Computed values

With HISS+SOC, we obtain for Hf$_{2}$S$_{2}$Se$_{4}$Ta (space group No. 156) a theoretical band gap of 0.00 eV.
With hybrid DFT (HSE06), we obtain for ordered TaSi$_{1.5}$Ge$_{0.5}$C$_{2}$ (space group No. 119) a theoretical band gap of 0.00 eV.
Calculations on ordered In$_{0.5}$Al$_{0.5}$P$_{0.5}$As$_{0.5}$ (space group No. 25) ((010)-plane biaxial strain: -2.4%) with hybrid DFT (HSE06) yield a theoretical band gap of 1.64 eV.
Calculations on CdGeP$_{2}$ chalcopyrite ((001)-plane biaxial strain: -1%) with DFT (LDA) yield a theoretical band gap of 0.90 eV. As measured, CdGeP2 (chalcopyrite, I-42d) has a band gap of 1.72 eV (300 K, direct, undoped).